With HSE06, we obtain for RbLiZrF6 (space group P312) a V/N of 17.6 Å³/atom.
With HSE06, we obtain for tetragonal Ag3 Au1 Ti2 (space group P4mm, No. 99) a calculated band-gap energy of 0.00 eV.
With LDA, we obtain for BiSc3Te6 (space group R3m) a calculated Eg^dir of 0.821 eV.
With LDA, we obtain for monoclinic Se3 Ta2 (space group P2_1/m, No. 11) a density of states within about 0.2 eV of the Fermi energy of 0.373 states/eV per atom.
Calculations on Sc3HfSn2C2 (space group P3m1) with LAK yield a calculated band-gap energy of 0.00 eV.
Calculations on tetragonal Cu2 Ge1 La1 Si1 (space group I4mm, No. 107) with HSE06 yield a formation energy per atom of -0.63 eV atom⁻¹.
Calculations on hexagonal Cu3 Ni2 Zn1 (space group P6/mmm, No. 191) with HSE06 yield a lowest q = 0 optical phonon frequency ν_opt (minus sign if imaginary) of -95.10 cm⁻¹.
Calculations on TeSe3O8 (space group Ama2) (-3% uniaxial strain along [010]) with r2SCAN+rVV10+SOC yield a strain energy Es of 1.327 meV atom⁻¹ and a uniaxial tensile stress (negative in compression) of -0.986 GPa.
Calculations on cubic Al1 Cl6 K2 Li1 (space group Fm-3m, No. 225) with LDA yield an average electron effective mass of 0.61 m₀.
With PET-OMat-S (machine-learned potential), we obtain for monoclinic Al3 Co1 Y2 (space group Cm, No. 8) a bulk modulus K of 80 GPa.
Calculations on orthorhombic Co1 Ni1 Pt1 (space group Imm2, No. 44) with EAM (force field) yield a lowest q = 0 optical phonon frequency ν_opt (minus sign if imaginary) of 122.2 cm⁻¹.
With MGGAC, we obtain for LiLaNI (space group R3m) an average electron effective mass of 0.90 m₀.